First-principles data

When the intermetallic Pt₂CuIn (100) surface (No. 139) (film thickness 8.1 Å) is calculated with DFT (LDA), the mean density of states in a window of roughly ±0.2 eV centred on EF is 0.436 states/eV per atom.

We ran r2SCAN0 on a neutral indium vacancy (site 1 of 3) in AlIn₃As₂Sb₂ (No. 1) (32-site supercell) (remark: doubtful) and found that its calculated maximum gap around the Fermi energy is 0.695 eV and its calculated HOMO-LUMO gap is 0.695 eV.

We ran DFT (r2SCAN) on the Sr₂CN₂F₂ (112̄0) surface (No. 164) (film thickness 4.0 Å) and found that its electron affinity is 1.07 eV.

When manganese silicide (Mn₃Si) (No. 123) is calculated with DFT-PBEsol (remark: doubtful: a label or description may not fit the structure that was computed), the maximum local spin moment is 1.751 μ_B. In experiments on Mn3Si (DO3, Fm-3m), the ordered moment is 1.7 μB (for Mn, B site, neutron diffraction).

When MgRhZn (I4/mmm) is calculated with PET-OMat-S (machine-learned potential) (remark: without LO-TO splitting), the highest optical phonon frequency at Γ is 250 cm-1.

We ran DFT (r2SCAN) on a (110) film of MnAl4 (about 9 Å thick ({210} on the underlying cubic axes)) and found that its mean density of states in a window of roughly ±0.2 eV centred on EF is 0.513 states/eV per atom, its spin polarisation near the Fermi level is 8.80 % and its maximum local spin moment is 2.907 μ_B.

We ran DFT-PBEsol on intermetallic Mg₄Co (No. 15) and found that its shortest interatomic contact is 2.551 Å.

When an antimony dopant on a tantalum site in tantalum niobium molybdenum sulfide (TaNb₂MoS₈) (No. 187) (sublattice concentration 1/4) is calculated with rVV10, the energy of substitution is 4.45 eV.

When the (010) face of lanthanum cobalt carbide (LaCoC₂) (No. 9) (film thickness 13.5 Å) is calculated with AM05 (remark: doubtful: the gap is so narrow that the bands may be crossed or inverted), the calculated smallest direct gap is 0.175 eV.

When the (010) face of scandium titanium germanide (ScTiGe₄) (No. 38) (film thickness 3.7 Å) is calculated with DFT (r2SCAN), the surface formation energy is 1.31 J m-2.

We ran DFT (r2SCAN) on the Pb₃Mg₂S₃Se₂ (112̄0) surface (No. 160) (film thickness 4.0 Å) and found that its surface formation energy is 0.22 J m-2.

We ran vdW-DF-cx on La₃NPBi (No. 11) and found that its mean density of states in a window of roughly ±0.4 eV centred on EF is 0.160 states/eV per atom.